Computed values

w-AlN, Li at the Al position complexed with C at the N position, charge -2, spin 1/2, about C3v symmetry, nucleus: Al with 4 N at 1.83 to 1.91 Å, 4.88 Å from the atom with the most spin, mean of 3 alike
functional: PBEsol on HSE06 geometries
quadrupole coupling eQVzz/h of ²⁷Al: -5.41 MHz
net spin on the atom (in its Voronoi cell): 0.002 electrons